Compound, Symmetry, Method, E_form [eV per atom], experiment
NbRuSi, P-62m, r2SCAN, -0.70, -
RuLaB4, No. 65, r2SCAN, -0.52, -
Mn3In2O8, C2, PBE, -1.59, -
InZr3C, No. 221, r2SCAN, -0.65, -
tungsten(VI) chloride, No. 160, r2SCAN+rVV10, -0.94, WCl6 (R-3): formation enthalpy = -602.5 kJ/mol (298 K)
Ga2Fe2Y2C, No. 12, r2SCAN, -0.46, -
Na4Ag3Cl7, I4/mmm, r2SCAN+rVV10, -1.51, -
NaCl-type mercury(II) telluride, -, r2SCAN+D4, -0.06, HgTe (F-43m): formation enthalpy = -33.89 kJ/mol
MgBaNH, No. 129, r2SCAN, -0.68, -
FeNa4O2Cl3, No. 10, r2SCAN+U, -1.81, -
CaLaAg2, Fm-3m, r2SCAN, -0.30, -
Cs2NaLaI6, Fm-3m, PBE, -1.51, -
W2Ti3O11Cl2, No. 4, r2SCAN+rVV10, -2.67, -
BaRbBr3, No. 62, r2SCAN, -2.28, -
potassium iodide, No. 141, PBE, -1.38, KI (Fm-3m): formation enthalpy = -327.9 kJ/mol (298 K)
K35F39, No. 10, r2SCAN, -2.76, -